DFT results

Within r2SCAN meta-GGA, Hf2SiGe [Pmmm] (on the lattice of Ti2SiGe) is found to have a density of states within about 0.2 eV of the Fermi energy of 0.323 states/eV per atom.
A sheet of CdCl2 (in-plane ε_xx = ε_yy = +1.6%) was studied in SevenNet-0 (machine-learned potential), where its lowest zone-center optical phonon frequency (negative if imaginary) equals 107.1 1/cm.
A sheet of GaAlO3 was studied in DFT (PBE), where its calculated smallest valence-to-conduction band gap at the same k-point equals 2.050 eV.
LuY2O4Cl [#123] (at 3 GPa) was studied in DFT (PBE), where its electron effective mass m* equals 0.52 mₑ.